Calculated properties

r²SCAN predicts that CaCu3Si2 in P6/mmm, #191 has a bulk modulus of 103 GPa.

PET-MAD-S 1.6 (machine-learned potential) gives K2CaTiSe4 in P2/m, #10 a bulk modulus of 40 GPa.

PET-OMAD-S (machine-learned potential) gives Cu3PS4 in P-43m a bulk modulus of 94 GPa.

HSE06 predicts that CaLaGaSn in Amm2 has a bulk modulus of 50 GPa.

GFN1-xTB (tight binding) predicts that Ga3PAs2 in P-3m1, #164 (at the lattice parameters of In3PAs2) has a bulk modulus of 68 GPa.

PET-OMAD-S (machine-learned potential) gives Cu2CdSnTe4 in Aem2, #39 a bulk modulus of 47 GPa.

PET-OMAD-S (machine-learned potential) gives WTiSn2Te8 in C2/m, #12 a bulk modulus of 20 GPa.

PET-OMat-S (machine-learned potential) gives LuNiC2 in P4/nmm, #129 a bulk modulus of 174 GPa.

PBEsol predicts that SrPdAs in P-6m2 has a bulk modulus of 72 GPa.

SevenNet-0 (machine-learned potential) predicts that Ti4RuRh in P4/mmm, #123 has a bulk modulus of 178 GPa.

PBEsol gives Ru4NiGe5 in C2/m, #12 a bulk modulus of 217 GPa.

PET-OMAD-S (machine-learned potential) predicts that In3Ga2BAs6 in P3m1, #156 has a bulk modulus of 61 GPa.

SevenNet-0 (machine-learned potential) gives K2CdH4 in I4/mmm, #139 (at the lattice parameters of K2MgH4) a bulk modulus of 29 GPa.

PET-OMat-S (machine-learned potential) gives ScWN3 in R3c (remark: doubtful: the cell is unstable against strain in DFT) a bulk modulus of 192 GPa.

PET-OMAD-S+D3(BJ) (machine-learned potential) gives AlGa3S4Br4 in Cm, #8 a bulk modulus of 24 GPa.

PBEsol predicts that MgCdTe2 in P4/mmm has a bulk modulus of 54 GPa.

r²SCAN predicts that K2UF6 in P-62m, #189 has a bulk modulus of 53 GPa.

PET-OMAD-S (machine-learned potential) gives Al4SSe5 in C2/m a bulk modulus of 55 GPa.

MACE-MPA-0 (machine-learned potential) predicts that Y3O2 in R-3m (on the lattice of Y3N2) has a bulk modulus of 61 GPa.

r2SCAN+D3(BJ) predicts that Y2S2Se in R-3m (on the lattice of Bi2S2Se) has a bulk modulus of 25 GPa.

PBEsol predicts that BePbN2 in I-42d, #122 (at the lattice parameters of BeGeN2) has a bulk modulus of 361 GPa.

HSE06 predicts that KB2AsO6 in R-3, #148 has a bulk modulus of 74 GPa.

Stillinger-Weber (force field) predicts that Cd2HgTe3 in P3m1 has a bulk modulus of 42 GPa.

r²SCAN gives Na2MgTiS4 in I-42m, #121 a bulk modulus of 34 GPa.